Computed values

Ca4MgSi2N6 in Fddd; DFT (r2SCAN); strongest infrared line: 866 cm-1; strongest infrared line's intensity: 2388 km/mol; total infrared intensity: 13132 km/mol; highest polar longitudinal frequency: 960 cm-1
Hf3Pd4Sb4 in I-42m; DFT (r2SCAN); strongest infrared line: 186 cm-1; strongest infrared line's intensity: 549 km/mol; total infrared intensity: 1282 km/mol; highest polar longitudinal frequency: 205 cm-1
Ba2ZnWO6 in Fm-3m; DFT (r2SCAN); strongest infrared line: 299 cm-1; strongest infrared line's intensity: 3875 km/mol; total infrared intensity: 10484 km/mol; highest polar longitudinal frequency: 699 cm-1
RhSbTe in P2₁3, No. 198; DFT (r2SCAN); strongest infrared line: 217 cm-1; strongest infrared line's intensity: 703 km/mol; total infrared intensity: 922 km/mol; highest polar longitudinal frequency: 236 cm-1
simmonsite (Na₂LiAlF₆); DFT (r2SCAN); strongest infrared line: 588 cm-1; strongest infrared line's intensity: 322 km/mol; total infrared intensity: 2551 km/mol; highest polar longitudinal frequency: 699 cm-1
CaV₃O₇ in Pnma, No. 62; PBEsol+U; strongest infrared line: 546 cm-1; strongest infrared line's intensity: 2196 km/mol; total infrared intensity: 7418 km/mol; highest polar longitudinal frequency: 1059 cm-1
Ti₃Pt₄Sb₄ in I4̄2m, No. 121; DFT (r2SCAN); strongest infrared line: 239 cm-1; strongest infrared line's intensity: 790 km/mol; total infrared intensity: 2240 km/mol; highest polar longitudinal frequency: 276 cm-1
orthorhombic lead chloride; r2SCAN+rVV10 and r2SCAN; strongest infrared line: 71 cm-1; strongest infrared line's intensity: 246 km/mol; total infrared intensity: 715 km/mol; highest polar longitudinal frequency: 226 cm-1